DFT results

gas-phase ligand exchange via proton transfer MoI4 + (CH3)3CNH2 → Mo((CH3)3CNH)I3 + HI
functional: r2SCAN-D4//ωB97X-D3(BJ)
remark: the same calculation in ωB97M-V missed its lab check on activation energies
TS enthalpy relative to isolated reactants (triplet surface, T = 298 K): 33.8 kJ/mol

the gas-phase protolysis In(CH3)3 + CH3CH(CH3)OH → In(CH3CH(CH3)O)(CH3)2 + CH4
functional: PBE0-D3(BJ)//ωB97X-D3(BJ)
remark: the same calculation in ωB97M-V missed its lab check on activation energies
enthalpy of the singlet transition state relative to the separated reactants at 298 K: 23.3 kJ/mol

Sn(CH3)4 + HCOOH → Sn(HCOO)(CH3)3 + CH4 (gas-phase protonolysis)
functional: PW6B95-D3(BJ)//ωB97X-D3(BJ)
remark: the same calculation in ωB97M-V missed its lab check on activation energies
enthalpy of the singlet transition state relative to the separated reactants at 298 K: 97.4 kJ/mol

gas-phase protolysis WH(NH2)Cp2 + NH3 → W(NH2)2Cp2 + H2
functional: PW6B95-D3(BJ)//ωB97X-D3(BJ)
remark: the same calculation in ωB97M-V missed its lab check on activation energies
enthalpy of the singlet transition state relative to the separated reactants at 298 K: 184.9 kJ/mol

the gas-phase abstraction Pt(MeCp)(CH3)3 + Br → Pt(cyclo[C(CH2)CHCHCHCH])(CH3)3 + HBr
functional: ωB97M-V//ωB97X-D3(BJ)
remark: this method missed its lab check on activation energies; the saddle lies below the separated products
enthalpy barrier at 298 K with respect to the free reactants on the doublet potential energy surface: 19.1 kJ/mol

gas-phase ligand exchange MoH2Cp2 + Al(N(CH3)2)3 → MoH(N(CH3)2)Cp2 + AlH(N(CH3)2)2
functional: PW6B95-D3(BJ)//ωB97X-D3(BJ)
remark: not checked against measurements; the saddle lies below the separated products
enthalpy of the singlet transition state relative to the separated reactants at 298 K: 82.5 kJ/mol

ZnH(C2H5) + H2 → ZnH2 + C2H6 (gas-phase protonolysis)
functional: PBE0-D3(BJ)//ωB97X-D3(BJ)
remark: the same calculation in ωB97M-V missed its lab check on activation energies
enthalpy of the singlet transition state relative to the separated reactants at 298 K: 149.3 kJ/mol

vapor-phase conversion of WHF5 and SiH4 into WH2F4 and SiH3F by exchange of ligands
functional: r2SCAN-D4//ωB97X-D3(BJ)
remark: not checked against measurements
enthalpy of the singlet transition state relative to the separated reactants at 298 K: 24.8 kJ/mol

vapor-phase conversion of SiCl(CH2CH3)2(CH3) and Zn(C2H5)2 into SiCl(CH2CH3)3 and Zn(C2H5)(CH3) by exchange of ligands
functional: r2SCAN-D4//ωB97X-D3(BJ)
remark: not checked against measurements; a lower saddle may exist
enthalpy of the singlet transition state relative to the separated reactants at 298 K: 167.0 kJ/mol

gas-phase abstraction pathway from Hf(CH3O)4 + F to Hf(CH3O)3(HCHO) + HF
functional: PBE0-D3(BJ)//ωB97X-D3(BJ)
remark: the same calculation in ωB97M-V missed its lab check on activation energies; the saddle lies below the separated products
enthalpy barrier at 298 K with respect to the free reactants on the doublet potential energy surface: -185.2 kJ/mol

SnCl2 + GeH3 → SnCl + GeH3Cl (abstraction, gas phase)
functional: PW6B95-D3(BJ)//ωB97X-D3(BJ)
remark: the same calculation in ωB97M-V missed its lab check on activation energies; the saddle lies below the separated products
enthalpy barrier at 298 K with respect to the free reactants on the doublet potential energy surface: -16.8 kJ/mol

the gas-phase protolysis Ti(CH3)Cl3 + CH3CH(CH3)OH → Ti(CH3CH(CH3)O)Cl3 + CH4
functional: PBE0-D3(BJ)//ωB97X-D3(BJ)
remark: the same calculation in ωB97M-V missed its lab check on activation energies
enthalpy of the singlet transition state relative to the separated reactants at 298 K: 18.6 kJ/mol